Simulation summary

| Compound | System | Functional | Remark | Net s spin on the atom (in its PAW sphere) [electrons] | Net p spin on the atom (in its PAW sphere) [electrons] |
|---|---|---|---|---|---|
| amorphous InGaZnO4 | O atom (neighbours Ga at 1.85 Å (which has 4 O), Ga at 1.85 Å (4 O), In at 2.21 Å (5 O); 3.04 Å from the defect) at an O vacancy (charge +1; the missing O was bonded to 1 In and 3 Zn; nearest metals Zn at 1.9 Å, Zn at 2.1 Å, In at 2.1 Å, Zn at 2.5 Å and Ga at 3.3 Å) | HSE06 on r2SCAN geometries | a learned potential made the glass; it may ionize in a larger cell; this form is never the stable one in HSE06 | 0.005 | 0.034 |